Calculated properties

TiOF (P4/mmm) by r2SCAN -> theoretical density 4.29 g cm⁻³, signed distance to the hull of all other phases (positive above) 0 meV/atom, cohesive energy per atom 6.18 eV/atom, D(E_F) 0.38 per eV per atom [observed: TiOF (rutile, P42/mnm): density = 4.22 g/cm³ (X-ray density, X-ray cell)]
CsCl-type TiC by r2SCAN -> theoretical density 5.00 g cm⁻³, signed distance to the hull of all other phases (positive above) 1268 meV/atom, cohesive energy per atom 5.86 eV/atom, D(E_F) 0.83 per eV per atom [observed: TiC (Fm-3m): density = 4.9 g/cm³ (fibre); TiC (NaCl-type, Fm-3m): cohesive energy = 7.07 eV per atom]
C14 ScRu2 by r2SCAN -> theoretical density 8.48 g cm⁻³, signed distance to the hull of all other phases (positive above) -33 meV/atom, cohesive energy per atom 5.94 eV/atom, D(E_F) 1.01 per eV per atom
MgGeTeO6 (P-31c) by r2SCAN -> theoretical density 5.49 g cm⁻³, signed distance to the hull of all other phases (positive above) -5 meV/atom, cohesive energy per atom 4.55 eV/atom
Mn2Co4GaGe (P4/mmm) by r2SCAN -> theoretical density 8.85 g cm⁻³, signed distance to the hull of all other phases (positive above) -5 meV/atom, cohesive energy per atom 4.25 eV/atom, D(E_F) 0.46 per eV per atom
Fe2Ni8Ge (C2/m) by r2SCAN -> theoretical density 8.98 g cm⁻³, signed distance to the hull of all other phases (positive above) 60 meV/atom, cohesive energy per atom 4.69 eV/atom, D(E_F) 0.70 per eV per atom
SmCoO3 (Pnma) by r2SCAN -> theoretical density 8.09 g cm⁻³, signed distance to the hull of all other phases (positive above) 7 meV/atom [observed: density = 8.04 g/cm³ (perovskite, from unit-cell volume)]
Ag3NiF6 (P21/c) by r2SCAN+U -> theoretical density 6.16 g cm⁻³, signed distance to the hull of all other phases (positive above) 12 meV/atom
CuHg2GaS4 (I-42m) by r2SCAN -> theoretical density 6.24 g cm⁻³, signed distance to the hull of all other phases (positive above) 33 meV/atom, cohesive energy per atom 2.88 eV/atom
SrW4O12 (Im-3m) by r2SCAN+rVV10 -> theoretical density 7.46 g cm⁻³, signed distance to the hull of all other phases (positive above) 10 meV/atom, cohesive energy per atom 6.59 eV/atom, D(E_F) 0.16 per eV per atom
MnInAlS4 (I-4) by r2SCAN+rVV10 -> theoretical density 3.39 g cm⁻³, signed distance to the hull of all other phases (positive above) 42 meV/atom, cohesive energy per atom 4.20 eV/atom
Sc3GeTe2 (Fddd) by r2SCAN -> theoretical density 5.32 g cm⁻³, signed distance to the hull of all other phases (positive above) -8 meV/atom, cohesive energy per atom 4.68 eV/atom, D(E_F) 0.43 per eV per atom
SnTa3S6 (P63/mcm) by r2SCAN -> theoretical density 6.69 g cm⁻³, signed distance to the hull of all other phases (positive above) -34 meV/atom, cohesive energy per atom 5.62 eV/atom, D(E_F) 0.25 per eV per atom
Tb2Mo2C3 (C2/m) by r2SCAN -> theoretical density 8.67 g cm⁻³, signed distance to the hull of all other phases (positive above) -53 meV/atom, D(E_F) 0.21 per eV per atom
IrIn5 (I4/mcm) by r2SCAN -> theoretical density 9.37 g cm⁻³, signed distance to the hull of all other phases (positive above) 12 meV/atom, cohesive energy per atom 3.37 eV/atom, D(E_F) 0.39 per eV per atom
La2O (R-3m) by r2SCAN+rVV10 -> theoretical density 6.40 g cm⁻³, signed distance to the hull of all other phases (positive above) 161 meV/atom, cohesive energy per atom 5.70 eV/atom, D(E_F) 0.72 per eV per atom
ZrTi3As2 (I4mm) by r2SCAN+rVV10 -> theoretical density 6.36 g cm⁻³, signed distance to the hull of all other phases (positive above) 21 meV/atom, cohesive energy per atom 5.50 eV/atom, D(E_F) 0.50 per eV per atom
Ta3AlC2 (P63/mmc) by rev-vdW-DF2 -> theoretical density 12.43 g cm⁻³, signed distance to the hull of all other phases (positive above) -14 meV/atom, D(E_F) 0.08 per eV per atom [observed: density = 12.2 g/cm³ (theoretical density from lattice parameters)]
YScO2 (R-3m) by r2SCAN -> theoretical density 4.12 g cm⁻³, signed distance to the hull of all other phases (positive above) 68 meV/atom, cohesive energy per atom 6.62 eV/atom
Hf5ZnSb3 (P63/mcm) by r2SCAN -> theoretical density 12.05 g cm⁻³, signed distance to the hull of all other phases (positive above) -25 meV/atom, cohesive energy per atom 5.11 eV/atom, D(E_F) 0.41 per eV per atom
CaSn2P2 (P63/mmc) by r2SCAN+rVV10 -> theoretical density 3.93 g cm⁻³, signed distance to the hull of all other phases (positive above) 58 meV/atom, cohesive energy per atom 3.80 eV/atom
Li2Sn2S3 (C2/m) by r2SCAN+rVV10 -> theoretical density 3.87 g cm⁻³, signed distance to the hull of all other phases (positive above) 45 meV/atom, cohesive energy per atom 3.67 eV/atom
AlB2-type YbSi2 by r2SCAN -> theoretical density 6.95 g cm⁻³, signed distance to the hull of all other phases (positive above) 28 meV/atom, cohesive energy per atom 4.32 eV/atom [observed: density = 7.54 g/cm³ (hexagonal)]
Ag2Al2TeS3 (C2) by r2SCAN -> theoretical density 4.40 g cm⁻³, signed distance to the hull of all other phases (positive above) 50 meV/atom, cohesive energy per atom 3.77 eV/atom